Computed values

crystal; symmetry; method; result; experimental value
B2S3; P63/mcm; r²SCAN; "calculated density 2.02 g/cm³; energy relative to the most stable decomposition products 96 meV atom⁻¹; atomisation energy per atom 4.64 eV per atom"; "B2S3 (amorphous): density 1.55 g/cm³ (298 K); B2S3 (phase not stated): cohesive energy 4.4 eV per atom (heats of formation)"
SbSeBr; Pnma; r2SCAN+rVV10; "calculated density 5.37 g/cm³; energy relative to the most stable decomposition products -38 meV atom⁻¹; atomisation energy per atom 2.82 eV per atom"; density 5.57 g/cm³ (298 K, X-ray)
BN; P-6m2; optB86b-vdW; calculated density 2.14 g/cm³; BN (phase not stated): density 2.25 g/cm³ (ceramic, 0 to 5% porosity)
Zr2Sc2N2S3; R-3m; r²SCAN; "calculated density 4.55 g/cm³; energy relative to the most stable decomposition products 54 meV atom⁻¹; atomisation energy per atom 6.24 eV per atom; electronic density of states at the Fermi level N(E_F) 0.22 per eV per atom"; -
PdY4Te4; P-43m; r²SCAN; "calculated density 6.41 g/cm³; energy relative to the most stable decomposition products 178 meV atom⁻¹; atomisation energy per atom 4.64 eV per atom; electronic density of states at the Fermi level N(E_F) 0.54 per eV per atom"; -
Th2GeAs; P4/mmm; r²SCAN; "calculated density 9.15 g/cm³; energy relative to the most stable decomposition products -5 meV atom⁻¹; atomisation energy per atom 5.94 eV per atom; electronic density of states at the Fermi level N(E_F) 0.43 per eV per atom"; -
Ni2Zr3Sc; Cmmm; r²SCAN; "calculated density 6.55 g/cm³; energy relative to the most stable decomposition products 43 meV atom⁻¹; atomisation energy per atom 5.36 eV per atom; electronic density of states at the Fermi level N(E_F) 0.81 per eV per atom"; -
AgSiF5; I-4; r2SCAN+rVV10; "calculated density 4.30 g/cm³; energy relative to the most stable decomposition products 56 meV atom⁻¹; atomisation energy per atom 4.53 eV per atom"; -
AlNi2V2; I4/mmm; PBE; "calculated density 6.49 g/cm³; energy relative to the most stable decomposition products 95 meV atom⁻¹; atomisation energy per atom 5.02 eV per atom; electronic density of states at the Fermi level N(E_F) 1.21 per eV per atom"; -
LuLiC; F-43m; r2SCAN+D4; "calculated density 7.75 g/cm³; energy relative to the most stable decomposition products 31 meV atom⁻¹"; -
MnP-type PdGe; Pnma; PBEsol; "calculated density 9.39 g/cm³; electronic density of states at the Fermi level N(E_F) 0.26 per eV per atom"; -
NiAs-type NiSb; -; r²SCAN; "calculated density 8.75 g/cm³; energy relative to the most stable decomposition products -76 meV atom⁻¹; atomisation energy per atom 3.85 eV per atom; electronic density of states at the Fermi level N(E_F) 0.43 per eV per atom"; density 8.74 g/cm³ (breithauptite, X-ray density)
CsLiPb2Te3; R3m; r2SCAN+rVV10; "calculated density 6.27 g/cm³; energy relative to the most stable decomposition products 21 meV atom⁻¹; atomisation energy per atom 3.11 eV per atom"; -
La6TlPb; Fm-3m; r²SCAN; "calculated density 7.84 g/cm³; energy relative to the most stable decomposition products -1 meV atom⁻¹; atomisation energy per atom 3.97 eV per atom; electronic density of states at the Fermi level N(E_F) 1.07 per eV per atom"; -
ZrCuCsSe3; Cmcm; r2SCAN+rVV10; "calculated density 5.51 g/cm³; energy relative to the most stable decomposition products -89 meV atom⁻¹; atomisation energy per atom 4.52 eV per atom"; -
Sr3Cu4P4F2; I4/mmm; r²SCAN; "calculated density 5.12 g/cm³; energy relative to the most stable decomposition products -10 meV atom⁻¹; atomisation energy per atom 4.29 eV per atom; electronic density of states at the Fermi level N(E_F) 0.33 per eV per atom"; -
ZrBa2Te2S2; I4/mmm; r2SCAN+rVV10; "calculated density 5.18 g/cm³; atomisation energy per atom 5.13 eV per atom"; -
SnTl2S3; C2/m; r2SCAN+rVV10; "calculated density 6.36 g/cm³; atomisation energy per atom 3.40 eV per atom"; density 6.34 g/cm³ (monoclinic)
Sn3HfBa4O12; Im-3m; r²SCAN; "calculated density 7.46 g/cm³; energy relative to the most stable decomposition products -1 meV atom⁻¹; atomisation energy per atom 5.69 eV per atom"; -
PbGeBr2Cl2; P21/m; rev-vdW-DF2; "calculated density 4.93 g/cm³; energy relative to the most stable decomposition products 23 meV atom⁻¹"; -
WAs2; C2/m; r2SCAN+rVV10; "calculated density 10.96 g/cm³; energy relative to the most stable decomposition products 4 meV atom⁻¹; atomisation energy per atom 4.93 eV per atom; electronic density of states at the Fermi level N(E_F) 0.34 per eV per atom"; -
ordered K0.5Li0.5BeF3; P1; r2SCAN+rVV10; "calculated density 2.35 g/cm³; atomisation energy per atom 4.93 eV per atom"; -
Cd2V2O7; C2/m; r²SCAN; "calculated density 4.71 g/cm³; energy relative to the most stable decomposition products -41 meV atom⁻¹; atomisation energy per atom 5.02 eV per atom"; -
RhMg2P; Fm-3m; r²SCAN; "calculated density 4.90 g/cm³; atomisation energy per atom 3.34 eV per atom; electronic density of states at the Fermi level N(E_F) 0.343 per eV per atom"; -
ordered Na0.25Li0.75I; Pca2_1; r²SCAN; "calculated density 3.24 g/cm³; energy relative to the most stable decomposition products 21 meV atom⁻¹; atomisation energy per atom 2.75 eV per atom"; -
AlHgLaSe4; Ama2; r²SCAN; "calculated density 6.05 g/cm³; energy relative to the most stable decomposition products 22 meV atom⁻¹; atomisation energy per atom 3.86 eV per atom"; -
Tc2CaGe2; I4/mmm; PBE; "calculated density 6.84 g/cm³; energy relative to the most stable decomposition products 69 meV atom⁻¹; atomisation energy per atom 4.90 eV per atom; electronic density of states at the Fermi level N(E_F) 0.76 per eV per atom"; -
SiNCl; Pmmn; r2SCAN+D4; "calculated density 3.07 g/cm³; energy relative to the most stable decomposition products 367 meV atom⁻¹"; -
SnIn2ZnTe4; P3m1; r2SCAN+rVV10; "calculated density 5.76 g/cm³; energy relative to the most stable decomposition products 61 meV atom⁻¹; atomisation energy per atom 2.92 eV per atom"; -
ScRbCl4; Cmcm; r2SCAN+rVV10; "calculated density 2.58 g/cm³; energy relative to the most stable decomposition products 53 meV atom⁻¹; atomisation energy per atom 4.16 eV per atom"; -
MgTiRuSn; F-43m; r²SCAN; "calculated density 7.36 g/cm³; energy relative to the most stable decomposition products 179 meV atom⁻¹; atomisation energy per atom 4.33 eV per atom"; -
BiLiTe2; P4mm; r²SCAN; "calculated density 6.22 g/cm³; energy relative to the most stable decomposition products 76 meV atom⁻¹; atomisation energy per atom 2.64 eV per atom"; -